First-principles data

| compound | symmetry | case | expt. | theory | remark | result |
|---|---|---|---|---|---|---|
| SrSn2Te3 | P-3m1 | (11-20) surface, 9.0 Å film | - | HISS | doubtful: it includes the strain energy of another functional's geometry | surface energy σ 0.28 J m⁻² |
| TaNb2W4Mo | Pmmm | neutral W-on-Nb antisite, 32-atom cell, from the pure elements | - | r2SCAN+SOC | - | formation energy E_f -0.02 eV |
| hexagonal Au2Ag7(10-10) | P-62m, No. 189 | film 6.9 angstroms in thickness | - | DFT (PBEsol) | - | calculated band gap 0.00 eV |
| V4C2PS | P-6m2 | N substituting for C, 1 in 8 | - | r2SCAN meta-GGA | - | density of states within about 0.4 eV of the Fermi energy 0.610 states/eV per atom |
| V3Ru | Fm-3m | - | - | r2SCAN meta-GGA | - | density of states within about 0.4 eV of the Fermi energy 0.661 states/eV per atom |
| monoclinic Bi2O2Se | C2/c, No. 15 | - | - | HSE06 hybrid DFT | - | lattice parameter along the a axis 10.32 Å; b lattice parameter 6.764 Å; cell parameter along the c axis 6.999 Å; crystallographic density D_x 8.604 g/cm³; average nearest-neighbour interatomic distance 2.301 Å; cell angle beta (conventional cell) 123.3 deg |
| Cd7S4Se2Te | R3m | neutral S-on-Se antisite (site 2 of 2), 42-atom cell, from the pure elements | - | DFT (PBEsol) | - | formation energy E_f -0.16 eV |
| CuIn | I4/m | - | - | DFT (PBEsol) | - | density of states within about 0.2 eV of the Fermi energy 0.367 states/eV per atom |
| BaSrLa2Co4O10 | I4/mmm | - | - | r2SCAN meta-GGA | doubtful: the run may have ended in a false, metastable or unconverged electronic or spin state | E_form -2.27 eV atom⁻¹ |
| monoclinic Sr3Mg2Zn7(100) | C2/m, No. 12 | film 14.0 angstroms in thickness | - | SG4 | - | work function φ 2.95 eV |
| delafossite CuInO2 | R-3m | Bi substituting for Cu, 1 in 7 | - | HSE06 hybrid DFT | - | calculated largest gap near E_F 0.482 eV; calculated HOMO-LUMO gap 0.430 eV; total magnetic moment per cell 1.999 μB; maximum local spin moment 0.566 μB |
| rhombohedral Mg3Y2Cu | R-3m, No. 166 | Ca_Y center, on 1 of 8 sublattice sites | - | r2SCAN+SOC | - | substitution energy 0.15 eV |
| tetragonal La5PSb4 | I4/mmm, No. 139 | - | - | DFT (PBEsol) | - | lowest zone-center optical phonon frequency (negative if imaginary) 32.54 1/cm |
| rhombohedral Y3Sc2In2N7 | R3m, No. 160 | La_Y center (site 1 of 3), on 1 of 9 sublattice sites | - | BLYP | doubtful: it includes the strain energy of another functional's geometry | substitution energy 1.40 eV |
| monoclinic Co6Al7Ga | Pm, No. 6 | - | - | HISS | - | density of states within about 0.4 eV of the Fermi energy 0.439 states/eV per atom |
| rock-salt GaP | Fm-3m | (001) surface, 5.1 Å film | GaP (F-43m): work function = 4.7 eV | PBEsol+D3(BJ) | - | work function φ 5.27 eV |